DFT results

We ran LDA on GeSb2Se2Te2 in #160 (remark: without LO-TO splitting) and found that its ω_max(Γ) is 196 cm-1. We ran SevenNet-l3i5 (machine-learned potential) on Ti2Ni2GeSi in #31 (remark: without LO-TO splitting) and found that its ω_max(Γ) is 366 cm-1. When In2TeSe in #156 is calculated with SevenNet-0+D3(BJ) (machine-learned potential) (remark: without LO-TO splitting), the ω_max(Γ) is 219 cm-1. We ran MACE-MPA-0+D3(BJ) (machine-learned potential) on W3S4Se2 in #8 (remark: without LO-TO splitting) and found that its ω_max(Γ) is 412 cm-1. When GeBiSbTe4 in #160 is calculated with LDA (remark: without LO-TO splitting), the ω_max(Γ) is 176 cm-1. When Ga5P2As2Sb in R3m is calculated with PET-MAD-S 1.6+D3(BJ) (machine-learned potential) (remark: without LO-TO splitting), the ω_max(Γ) is 377 cm-1. When TiMoNH in #160 is calculated with PET-OMat-S (machine-learned potential) (remark: without LO-TO splitting), the ω_max(Γ) is 944 cm-1. We ran PET-MAD-S 1.6 (machine-learned potential) on Al4P3As in R3m (remark: without LO-TO splitting) and found that its ω_max(Γ) is 466 cm-1. We ran rigid-ion Morse (force field) on Mg4ZnO5 in #71 (remark: without LO-TO splitting) and found that its ω_max(Γ) is 676 cm-1. We ran PBEsol on Mn2FeNi in #123 (remark: without LO-TO splitting) and found that its ω_max(Γ) is 299 cm-1. When CsTlClI in #99 is calculated with PBE (remark: without LO-TO splitting), the ω_max(Γ) is 115 cm-1. When Sc2InGaO6 in #164 is calculated with MACE-MPA-0 (machine-learned potential) (remark: without LO-TO splitting), the ω_max(Γ) is 588 cm-1. When RuNiSi2 in P21 is calculated with MACE-MPA-0 (machine-learned potential) (remark: without LO-TO splitting), the ω_max(Γ) is 373 cm-1. We ran LDA on TiBrCl in #129 (remark: without LO-TO splitting) and found that its ω_max(Γ) is 248 cm-1. When K5Cl3Br2 in #12 is calculated with PET-MAD-S 1.6 (machine-learned potential) (remark: without LO-TO splitting), the ω_max(Γ) is 156 cm-1. We ran PET-OMAD-S (machine-learned potential) on LuYPCl in #160 (remark: doubtful: it relaxed to a cell whose proportions differ from the given one's by over 8%; without LO-TO splitting) and found that its ω_max(Γ) is 351 cm-1. We ran PET-OMAD-S+D3(BJ) (machine-learned potential) on W2S3Te in #31 (remark: without LO-TO splitting) and found that its ω_max(Γ) is 430 cm-1. We ran PET-MAD-S 1.6 (machine-learned potential) on NbSiC2 in #160 (remark: without LO-TO splitting) and found that its ω_max(Γ) is 762 cm-1. When In2GaAsSb2 in #156 is calculated with PET-OMat-S (machine-learned potential) (remark: without LO-TO splitting), the ω_max(Γ) is 198 cm-1. We ran SevenNet-l3i5+D3(BJ) (machine-learned potential) on HfSn2SSe5 in #8 (remark: without LO-TO splitting) and found that its ω_max(Γ) is 287 cm-1. When Al2PAs in R3m is calculated with PET-OMat-S (machine-learned potential) (remark: without LO-TO splitting), the ω_max(Γ) is 408 cm-1. We ran PBEsol on Al2InGa3Sb6 in #8 (remark: without LO-TO splitting) and found that its ω_max(Γ) is 312 cm-1. We ran PET-OMat-S (machine-learned potential) on YInP2 in R-3m (remark: without LO-TO splitting) and found that its ω_max(Γ) is 272 cm-1. We ran PBE on Fe3Co2Ni in #164 (remark: without LO-TO splitting) and found that its ω_max(Γ) is 258 cm-1.